Calculated properties

Calculations on As2NbNi in Pnma with PBEsol+DMFT at 600 K with a fixed double counting, paramagnetic yield a paramagnet's gap by DMFT of 0.0 eV, a mass enhancement by DMFT of 1.15, an electronic heat capacity coefficient γ by DMFT, per formula unit of 4.1 mJ/(mol K²), a largest instantaneous local moment along one axis by DMFT of 1.72 μB and a paramagnet's largest lasting local moment along one axis by DMFT of 0.07 μB. Calculations on La2Ir5B4 in Fmmm with r²SCAN yield a calculated band gap of 0.00 eV. With r²SCAN, we obtain for In3Sc in I4/mmm a formation energy of -0.36 eV/atom. Calculations on C4O3Ti8 in C2/m with r²SCAN yield a formation energy of -1.72 eV/atom. With r²SCAN, we obtain for RbSrBO3 in P63/mmc a formation energy of -2.69 eV/atom. Calculations on AlInLi2Te4 in I-4 with r2SCAN+rVV10 yield a volume of 31.1 Å³/atom. Calculations on pyrite-type OsS2 in Pa-3 with r²SCAN yield a net magnetic moment of 0.00 μB/atom. Calculations on the (113) surface of tetragonal Ru2Si3 in P-4c2 with r²SCAN (remark: may be polar) yield a surface energy of 2.11 J/m2. With r²SCAN, we obtain for CaSnZn in P6_3/mmc a shear modulus of 36 GPa and a Young's modulus of 86 GPa. Calculations on AuMoTi2 in Fm-3m (double counting: fixed, bands: pbesol, kelvin: 600) with PBEsol+DMFT at 600 K with a fixed double counting, paramagnetic yield a paramagnet's gap by DMFT of 0.0 eV, a mass enhancement by DMFT of 1.14, an electronic heat capacity coefficient γ by DMFT, per formula unit of 10.9 mJ/(mol K²), a paramagnet's largest lasting local moment along one axis by DMFT of 0.12 μB and a largest instantaneous local moment along one axis by DMFT of 1.69 μB. With HSE06, we obtain for C2CrLiO6 in R-3 a calculated least direct gap of 4.93 eV. With r²SCAN, we obtain for Mg3VO6 in R-3 a largest atomic moment of 0.23 μB, a magnetisation of 0.11 T, a size of the spin polarisation at Fermi level of 100 % and a lead of parallel spins over the best other order of 81 meV per magnetic atom.